Calculated properties

compound; functional; remark; result
LaAlO3(110) [Pm-3m]/Li2AgSb(110) [F-43m] interface; r2SCAN+rVV10; -; "work of interfacial separation 1.30 J m-2; shortest distance across the interface 1.78 Å; interface dipole barrier -1.09 eV"
Y2C on 3C-SiC(001); r2SCAN with HSE06 band edges; this method failed its lab check; "E_c − E_F at the interface 0.56 eV; E_F − E_v at the interface 1.66 eV"